First-principles data

## MnZnSe2 (space group P3m1), (11-20) surface, 6.1 Å film
DFT-LDA results
ionization potential: 5.04 eV

## In2Ga2AlAs5 (space group R3m), (11-20) surface, film 4.2 angstroms in thickness
DFT (PBE) results
ionization potential: 5.28 eV

## Bi3Sb3Se2STe6, 2D form
DFT-LDA results
remark: doubtful
ionization potential: 5.17 eV

## ThCr2Si2-type BaRu2As2, (101) surface, film 3.9 angstroms in thickness
DFT-LDA results
ionization potential: 4.52 eV

## wurtzite BeO (space group P63mc), (11-20) surface, 5.4 Å film
PBE0@PBE results
ionization potential: 9.07 eV

## GeSb2SeTe3 (space group R3m), sheet, 1 layer
r2SCAN meta-GGA results
ionization potential: 5.19 eV

## CdCl2 (space group R-3m), sheet, 3 layers
HSE06@PBE results
ionization potential: 8.94 eV

## SiO2 (space group Pna21), (010) surface, 7.0 Å film
r2SCAN meta-GGA results
ionization potential: 8.31 eV
experiment: SiO2 (amorphous): ionisation energy 9.4 eV

## Ba2CaB2O6 (space group C2/m), (100) surface, film 12.6 angstroms in thickness
PBE+D3(BJ) results
ionization potential: 3.62 eV

## HfZrS4 (space group C2/m), 2D form, N = 3 layers
PBE+D3(BJ) results
ionization potential: 6.34 eV

## GeSb2Te4 (GST-124), 2D form
r2SCAN meta-GGA results
remark: doubtful
ionization potential: 4.65 eV

## BiSbSeTe2 (space group R3m), 2D form, N = 2 layers
PBE+D3(BJ) results
remark: doubtful
ionization potential: 4.98 eV